Within MS0, a neutral Ni vacancy (5-fold site) in SrNi2Sb2 (space group P4/nmm) (30-atom cell, from the pure elements) (remark: doubtful: it includes the strain energy of another functional's geometry) is found to have a ΔE_f of 0.51 eV. Within HSE06, the (110) surface of Al4Co3Cu (space group P2/m, No. 10) (11.5 Å thick film) is found to have a vacuum work function of 4.53 eV. Within PBEsol, Hf substituting for Zr in ZrCuAl (space group Imma) (12.5% Hf) is found to have a DOS near E_F (about ±0.4 eV) of 0.940 states/eV per atom. Within PBEsol, the (110) surface of AuBi (space group Fm-3m) (10.3 Å film) is found to have a specific surface energy of 0.69 J/m2. Within SOGGA, a neutral Se interstitial (Se_i) in Mo3ReS6Se2 (space group Pmm2, No. 25) (24-site supercell) (remark: doubtful: the cells may differ in a second way, such as a distortion that only some of them made, so their differences needn't come from the stated change) is found to have a DOS near E_F (about ±0.4 eV) of 0.203 states/eV per atom. A neutral Zr vacancy (V_Zr) (site 2 of 2) in C3O2Zr6 (space group C2/m, No. 12) (supercell size: 33 atoms, reference: pure elements) was studied in HSE06 (remark: doubtful: it includes the strain energy of another functional's geometry), where its ΔE_f equals 4.14 eV. Hf5MnSb2 (space group I4/mcm, No. 140) was studied in PBEsol, where its V/N equals 20.1 Å3/atom. Ir at the Ni position (Ir_Ni) in wolframite-type MoNiO4 (1/4 substitution) was studied in mBEEF (remark: not the ground state), where its net spin magnetic moment per cell equals 5 Bohr magnetons and its highest spin moment of any atom equals 1.600 Bohr magnetons. PdTa5 (space group P4/mmm, No. 123) was studied in r2SCAN+SOC, where its DOS near E_F (about ±0.2 eV) equals 0.933 states/eV per atom. The (001) surface of CoSiV (space group Pnma, No. 62) (10.1 Å thick film) was studied in r2SCAN, where its DOS near E_F (about ±0.2 eV) equals 0.939 states/eV per atom. Within HSE06, Au2Bi4Rh (space group C2/m, No. 12) is found to have a DOS near E_F (about ±0.4 eV) of 0.394 states/eV per atom. Within r2SCAN+rVV10, an ultrathin sheet of H2HfSe (space group R-3m, No. 166) (1 ML) is found to have a hole effective mass (harmonic mean over directions) of 0.466 mₑ. Within HLE16, the (11-20) surface of AlAs2In (space group P3m1, No. 156) (12.4 Å thick film) is found to have a theoretical direct gap E_g,dir of 1.548 eV. Within r2SCAN, AlCCo2Y (space group Cmcm, No. 63) is found to have a DOS near E_F (about ±0.2 eV) of 0.513 states/eV per atom. Within r2SCAN, a neutral Se vacancy (Vac_Se) in a sheet of HSe2V (48-site supercell) is found to have a vertical distance between the top and bottom atoms of 3.375 Å, a mean radial displacement of the defect's first coordination shell (positive outward) of -0.308 Å and a largest displacement magnitude among host-lattice atoms of 0.668 Å. Within r2SCAN, the (001) surface of BaP2Pd8 (space group C2/m, No. 12) (7.5 Å thick film) is found to have a DOS near E_F (about ±0.2 eV) of 0.419 states/eV per atom. Bi at the Cu position (Bi_Cu) in triclinic CuO4W (1/4 substitution) was studied in r2SCAN (remark: not the ground state), where its length of lattice vector a equals 4.940 Å, its lattice constant b equals 4.958 Å, its lattice parameter c equals 5.961 Å, its ⟨d_NN⟩ (dopant site, 4-fold coordination) equals 2.252 Å and its ΔV/V (per-atom volumes) equals 8.083 %. A neutral B-on-Cl antisite (4-fold site) in Sc4BBrCl4 (space group C2/m) (30-atom cell, from the pure elements) was studied in BEEF-vdW (remark: doubtful: it includes the strain energy of another functional's geometry), where its ΔE_f equals 5.05 eV. Y3Au5 (space group P-62m) was studied in HSE06, where its V/N equals 22.2 Å3/atom. Within PBEsol+DMFT, the (110) surface of F6FeY (space group Fm-3m, No. 225) (8.7 Å thick film) is found to have a largest paramagnetic-state d-shell local moment at long times of 4.838 Bohr magnetons and a largest instantaneous d-shell moment m_inst of 4.853 Bohr magnetons. Within MGGAC, the (010) surface of AlAu (space group Pnma, No. 62) (5.3 Å thick film) is found to have a DOS near E_F (about ±0.2 eV) of 0.278 states/eV per atom. Pb substituting for Al (next to 6 Al, 4 Cu and 4 Rh) in RhCu2Al3 (space group P4/mmm) (1 in 12) was studied in PBEsol, where its DOS near E_F (about ±0.4 eV) equals 0.350 states/eV per atom. GeO6SiSn2 (space group C2/m, No. 12) was studied in MACE-MPA-0+D3(BJ) (machine-learned potential) (remark: doubtful: the cell and its end members may not have kept one structure), where its mixing enthalpy with respect to Cmcm SnGeO3 and Cmcm SnSiO3 equals 8.332 meV/atom. A neutral H interstitial defect (H_i) in Mo2S3Te (space group Pmm2, No. 25) (24-site supercell) was studied in HSE06, where its theoretical HOMO-LUMO gap equals 0.000 eV.